At the DFT (PBEsol) level, a two-dimensional crystal of Cu$_2$SnCl$_6$ shows a theoretical max. energy gap near E$_F$ of 2.552 eV and a theoretical HOMO-LUMO energy gap ΔE$_{HL}$ of 0.750 eV.